Q: What does DFT-r2SCAN give for the (100) surface plane of tetragonal Sc<sub>2</sub>ZrGa<sub>2</sub> in P4/mbm (11.4 Å film)?
A: The surface energy σ is 1.72 J m⁻².

Task: estimate the SCAN+rVV10 result for a nanosheet of orthorhombic InGaS<sub>2</sub>Se in Cmc2<sub>1</sub> (2 layers).
Answer: ionization energy 6.74 eV

Task: estimate the PET-OMat-S (machine-learned potential) result for hexagonal Sc<sub>2</sub>Se in P6<sub>3</sub>/mmc.
Answer: V/N 22.8 Å³ per atom

Q: What does DFT-r2SCAN give for the (10-10) surface plane of hexagonal Zn<sub>3</sub>Se<sub>2</sub>Te in P6<sub>3</sub>mc (3.5 Å film)?
A: The mean nearest-neighbour (NN) spacing is 2.408 Å, the film thickness t from the outermost nuclear positions is 2.279 Å and the minimum nearest-neighbour distance is 2.370 Å.

Q: What does DFT-r2SCAN give for In3GaTeSe2S in Pm (remark: doubtful: it includes the strain energy of another functional's geometry)?
A: The ΔE<sub>mix</sub> vs. Pm In<sub>4</sub>TeSe<sub>2</sub>S and Pm Ga<sub>4</sub>TeSe<sub>2</sub>S is -0.053 meV per atom.

Q: What does DFT-PBEsol give for a S atom occupying an O lattice site in ferroelectric LiTaO<sub>3</sub> in R3c (1 in 24) (remark: doubtful: the cell isn't fully relaxed)?
A: The ΔE<sub>sub</sub> is 4.34 eV.

Q: What does DFT-r2SCAN give for an As atom occupying a S lattice site (next to 4 Cd) in orthorhombic ordered Cd<sub>0.5</sub>Zn<sub>0.5</sub>S in Pmm2 (1 in 12)?
A: The ΔE<sub>sub</sub> is 2.48 eV.

Q: What does WC give for a neutral Ba interstitial in BaPd2Cu3 in P6/mmm (36-atom cell, from the pure elements) (remark: doubtful: it includes the strain energy of another functional's geometry)?
A: The energy of formation is 1.67 eV.

Task: estimate the DFT-HSE06 result for the (110) surface of NaCoF3 in Cmcm (8.5 Å film).
Answer: net magnetization 0.60 Bohr magnetons per atom

Task: estimate the DFT-HSE06 result for a neutral B-on-Cl antisite defect (4-fold site) in monoclinic Sc<sub>4</sub>BBrCl<sub>4</sub> in C2/m (30-atom cell).
Answer: average DOS within approximately ±0.4 eV of the Fermi level 0.251 states/eV per atom

Task: estimate the DFT-HSE06 result for a Pt atom occupying a Ga lattice site in wurtzite GaAs (4.17% Pt) (remark: doubtful: the moment doesn't fit the electron count, so bands are partly filled on this k-mesh).
Answer: calculated widest band gap in the vicinity of the Fermi level 0.356 eV, calculated occupied-unoccupied gap 0.000 eV, M<sub>tot</sub> per cell 1.25 μ_B and maximum local spin moment 0.365 μ_B
When undoped GaAs (phase not stated) is measured, the band gap is 1.4 eV (direct, absorption edge).

Q: What does DFT-PBEsol give for tetragonal W<sub>4</sub>PtCuAl<sub>10</sub> in I4/mmm?
A: The elastic constant C<sub>33</sub> is 303.3 GPa, the elastic constant C<sub>44</sub> is 98.76 GPa and the ν<sub>H</sub> is 0.261.

Q: What does DFT-r2SCAN give for the (101) surface plane of tetragonal Hf<sub>5</sub>Fe<sub>4</sub>Zn in P4/mmm (12.2 Å film)?
A: The calculated E<sub>g</sub> is 0.00 eV.

Q: What does HISS give for monoclinic Ta<sub>2</sub>SnO<sub>6</sub> in C2/m?
A: The calculated lowest direct band-gap energy E<sub>dir</sub> is 4.327 eV.

Task: estimate the DFT-r2SCAN result for orthorhombic Hf<sub>4</sub>ZrSnN<sub>8</sub> in Amm2.
Answer: harmonic average of the effective mass of holes over crystal directions 0.585 m_0

Task: estimate the rev-vdW-DF2 result for Mg4PtSn in R-3m (remark: doubtful: it includes the strain energy of another functional's geometry).
Answer: heat of formation -0.32 eV per atom

Task: estimate the DFT-PBEsol result for a Hf atom occupying a Ti lattice site (site 2 of 2) in trigonal Ti<sub>2</sub>AgAl<sub>3</sub> in P3m1 (1 in 8).
Answer: ΔE<sub>sub</sub> 0.18 eV

Task: estimate the DFT (LDA) result for the (100) surface plane of perovskite SrIrO<sub>3</sub> (11.2 Å film) (remark: doubtful: it includes the strain energy of another functional's geometry).
Answer: surface energy σ 1.67 J m⁻²

Q: What does rev-vdW-DF2 give for the (101) surface plane of tetragonal Zr<sub>4</sub>Ru in I4/m (12.1 Å film) (remark: doubtful: it includes the strain energy of another functional's geometry)?
A: The surface energy σ is 2.11 J m⁻².

Task: estimate the DFT-PBEsol result for the (100) surface plane of orthorhombic ordered FrBr<sub>0.8</sub>I<sub>0.2</sub> in Immm (10.5 Å film).
Answer: electron affinity 1.81 eV

Task: estimate the DFT (LDA) result for a neutral missing Sb atom (site 2 of 5) in triclinic In<sub>5</sub>AlPSb<sub>5</sub> in P1 (36-atom cell, from the pure elements) (remark: doubtful: it includes the strain energy of another functional's geometry).
Answer: energy of formation 2.97 eV

Q: What does DFT-r2SCAN give for the (110) surface plane of tetragonal HfZr<sub>2</sub>Zn<sub>3</sub> in P4/mmm (9.3 Å film)?
A: The surface energy σ is 1.88 J m⁻².

Q: What does SevenNet-l3i5+D3(BJ) (machine-learned potential) give for monoclinic ordered Al<sub>0.5</sub>Ga<sub>0.5</sub>N in Cm?
A: The V/N is 10.9 Å³ per atom.

Task: estimate the HSE12 result for trigonal HfPt<sub>4</sub>Se<sub>10</sub> in P-3m1.
Answer: average DOS within approximately ±0.4 eV of the Fermi level 0.056 states/eV per atom